Simulation summary

Calculations on a hexagonal InN(10-10)/rhombohedral InF3(01-12) junction with r²SCAN+rVV10 with HSE06 band edges yield a valence band discontinuity ΔEv (positive if higher in the film) of 4.35 eV and a conduction band discontinuity ΔEc (positive if higher in the film) of -1.40 eV.
With r²SCAN+rVV10 with HSE06 band edges, we obtain for Fm-3m RbBr(100) on P4/mmm K2PtCl4(001) a valence band discontinuity ΔEv (positive if higher in the film) of -1.38 eV and a conduction band discontinuity ΔEc (positive if higher in the film) of 0.907 eV.
Calculations on Fm-3m CaF2(111) on P4/nmm BaHBr(001) with r²SCAN+rVV10 with HSE06 band edges yield a valence band discontinuity ΔEv (positive if higher in the film) of -4.04 eV and a conduction band discontinuity ΔEc (positive if higher in the film) of 1.37 eV.
With r2SCAN, we obtain for Y3Si5 on CdSe(000-1) an areal energy density of the interface of -1.31 J/m^2.
Calculations on a rhombohedral Ba2NF(10-14)/cubic BAs(110) junction with r²SCAN+rVV10 with HSE06 band edges yield a valence band discontinuity ΔEv (positive if higher in the film) of 0.283 eV and a conduction band discontinuity ΔEc (positive if higher in the film) of 0.367 eV.
Calculations on Y3Si2Te2 [P-6m2] with r²SCAN+rVV10 yield an atomic volume of 24.7 Å3/atom.
Calculations on P63mc AlN(0001)A on Pnnm RuAs2(010), fit 2 with r²SCAN+rVV10 with HSE06 band edges yield a valence band discontinuity ΔEv (positive if higher in the film) of -1.56 eV and a conduction band discontinuity ΔEc (positive if higher in the film) of 3.09 eV.
Calculations on Pnma SrHfO3(001) on Pnnm RuSb2(110), fit 2 with r²SCAN+rVV10 yield a work of interfacial separation of 0.635 J/m^2, a shortest interfacial contact distance of 2.15 Å and an interfacial dipole shift of -0.762 eV.
With r²SCAN+rVV10, we obtain for an orthorhombic Bi2TeO6(010)/cubic BN(100) junction, fit 2 a work of interfacial separation of 5.15 J/m^2, a shortest interfacial contact distance of 1.52 Å and an interfacial dipole shift of -3.94 eV.
With r²SCAN+rVV10 with HSE06 band edges, we obtain for a cubic PbTiO3(110)/rhombohedral RbLaO2(10-14) junction a valence band discontinuity ΔEv (positive if higher in the film) of -0.303 eV and a conduction band discontinuity ΔEc (positive if higher in the film) of -2.34 eV.
Calculations on ZrTaB4 [P6/mmm] with r2SCAN yield a formation energy of -0.89 eV/atom.
Calculations on a cubic CdS(110)/cubic ZnTe(110) junction with r²SCAN+rVV10 yield a work of interfacial separation of 1.03 J/m^2, a shortest interfacial contact distance of 2.33 Å and an interfacial dipole shift of 0.0376 eV.
Calculations on Rh in contact with InGaAs2(110) with r²SCAN with HSE06 band edges (remark: this method failed a lab check: a barrier's change between two contacts on one III–V crystal; this method failed a lab check: a barrier's change between two nitrides or other such compounds on Si or Ge) yield a φBn of 0.00177 eV and a φBp of 0.517 eV.
Calculations on monolayer α-In2Se3 (tetrahedral In down) on In(101) with r²SCAN+rVV10 with HSE06 band edges (remark: this method failed a lab check: a barrier's change between two contacts, against spectra) yield a φBn of 0.180 eV and a φBp of 1.36 eV.
With r2SCAN, we obtain for Ca2SnO4 [Pbam] a net magnetic moment μ of 0.00 Bohr magnetons per atom.
Calculations on a face-centered cubic Ag(111)/cubic CaF2(111) junction with r²SCAN+rVV10 (remark: this method failed a lab check: work of separation) yield a work of interfacial separation of 0.413 J/m^2.
With r²SCAN+rVV10, we obtain for Fm-3m SrF2(111) on R-3m KLaO2(0001) a work of interfacial separation of 0.188 J/m^2, a shortest interfacial contact distance of 2.76 Å and an interfacial dipole shift of 0.477 eV.
With r²SCAN+rVV10 with HSE06 band edges, we obtain for a hexagonal WS2(0001)/hexagonal MoTe2(0001) junction a valence band discontinuity ΔEv (positive if higher in the film) of -0.0911 eV and a conduction band discontinuity ΔEc (positive if higher in the film) of 0.204 eV.
With r²SCAN+rVV10, we obtain for I4/mmm MoSi2(001) on P63mc GaN(10-10) a shortest interfacial contact distance of 1.80 Å and an interfacial dipole shift of 0.417 eV.
Calculations on tungsten monoboride (WB) [Fm-3m] with r2SCAN yield an in-plane strain for the best match to the ZnO(0001) substrate without symmetry breaking of 2.8 %, an area of the smallest interface cell matching the ZnO(0001) substrate to within 2% of 109 Å², an in-plane strain for the best simple symmetry-conserving match to (0001)-oriented ZnO of 2.8 % and a misfit strain for the best simple lattice match to ZnO(0001) of 2.8 %.
With r²SCAN+rVV10, we obtain for MgAl2Te4 [Fd-3m] a K0 of 52 GPa.
With r²SCAN+rVV10 with HSE06 band edges, we obtain for the rhombohedral PdCoO2(01-12)/hexagonal GaN(0001)A interface (remark: this method failed a lab check: a barrier's change between two metals on one substrate) a φBn of 1.18 eV and a φBp of 2.02 eV.
Calculations on a trigonal SnS2(0001)/monoclinic Te2O5(10-1) junction with r²SCAN+rVV10 with HSE06 band edges yield a valence band discontinuity ΔEv (positive if higher in the film) of -0.256 eV and a conduction band discontinuity ΔEc (positive if higher in the film) of -1.31 eV.
With r²SCAN+rVV10, we obtain for Fm-3m Ca(110) on Fm-3m Co2MnSi(110) a work of interfacial separation of 2.13 J/m^2, a shortest interfacial contact distance of 2.81 Å and a Φ(film) − Φ(substrate) of -1.87 eV.
Calculations on Al in contact with SiGe(001) with r²SCAN with HSE06 band edges yield a φBn of 0.726 eV and a φBp of 0.308 eV.
Calculations on YOs4Si2 [P42/mnm] with r2SCAN yield a formation energy of -0.52 eV/atom.
With HSE06 with r²SCAN's spin-orbit shift, we obtain for 1L-MoxW1−xSe2 (x = 0.5)/1L-PtS2 a calculated energy gap of the bottom layer of 2.62 eV and a calculated energy gap of the top layer of 1.76 eV.
With r²SCAN+rVV10 with HSE06 band edges, we obtain for the face-centered cubic Au(100)/tetragonal SnO2(110) interface (remark: this method failed a lab check: a barrier's change between two metals on one substrate) a φBn of -0.0490 eV and a φBp of 2.90 eV. In experiments on Au on SnO2, the Schottky barrier for electrons is 0.98 eV (298 K, photoresponse).
Calculations on an orthorhombic Mg2SiO4(101)/cubic Ge(100) junction with r²SCAN+rVV10 yield a work of interfacial separation of 1.17 J/m^2, a shortest interfacial contact distance of 1.86 Å and an interfacial dipole shift of -1.48 eV.
Calculations on CsBaZn[B(OH)4]F4 [I-4] with r2SCAN yield a net magnetic moment μ of 0.00 Bohr magnetons per atom.
Calculations on Ru3ZnGaAl [P4mm] with r2SCAN yield a max. atomic moment of 0.58 Bohr magnetons, a spontaneous magnetization of 0.00 T, an unsigned degree of spin polarisation at EF of 0.00 % and an E(lowest non-FM order) − E(FM) of -5 meV per magnetic atom.
With r²SCAN+rVV10 with HSE06 band edges, we obtain for the rhombohedral HgIn(11-20)/cubic BAs(110) interface (remark: this method failed a lab check: a barrier's change between two metals on one substrate) a φBn of 1.56 eV and a φBp of 0.193 eV.